Simulation summary

At the r2SCAN level, TiPtCu$_{2}$ (Pmmn) shows a formation enthalpy of -0.49 eV per atom.
At the r2SCAN level, Ba$_{3}$SrCu$_{2}$Se$_{4}$ (P1) shows a formation enthalpy of -1.84 eV per atom.
At the r2SCAN level, Ni$_{2}$AlSi (P4/mmm) shows a formation enthalpy of -0.54 eV per atom.
At the r²SCAN+rVV10 level, PtSb2S4 (P21/c) shows a formation enthalpy of -0.18 eV per atom.
According to r²SCAN+rVV10, Sb$_{2}$F$_{5}$ (C2) has a formation enthalpy of -2.38 eV per atom.
At the r²SCAN+rVV10 level, Ti3NbAs5 (Cm) shows a formation enthalpy of -0.83 eV per atom.
According to r²SCAN+U, FeAlO$_{3}$ (C2/m) has a formation enthalpy of -2.49 eV per atom.
At the r2SCAN level, Li$_{2}$MnGa (F$\bar{4}$3m) shows a formation enthalpy of -0.22 eV per atom.
According to optB86b-vdW, W$_{4}$Sb$_{2}$Se$_{11}$ (P1) has a formation enthalpy of -0.41 eV per atom.
According to r2SCAN, La$_{4}$Al$_{2}$O$_{9}$ (P2$_{1}$/c) (no spin) has a formation enthalpy of -3.63 eV per atom.
According to r²SCAN+rVV10, Ge$_{5}$Se$_{4}$S (Cmcm) has a formation enthalpy of -0.22 eV per atom.
At the r2SCAN level, MgHf3Mo (P4/nmm) shows a formation enthalpy of 0.03 eV per atom.
According to r2SCAN, Mg$_{3}$Be$_{4}$ON$_{4}$ (R$\bar{3}$m) has a formation enthalpy of -1.50 eV per atom.
According to r2SCAN, Ca3Zn2O5 (Pmn21) has a formation enthalpy of -2.55 eV per atom.
Experimentally, HgF2 (Fm-3m) has a formation enthalpy of -422.58 kJ/mol, or -1.4599 eV/atom (298 K). At the r2SCAN level, HgF2 (Cmce) shows a formation enthalpy of -1.59 eV per atom.
At the r²SCAN+rVV10 level, Pd$_{2}$Hg$_{3}$ (P4/nmm) shows a formation enthalpy of -0.14 eV per atom.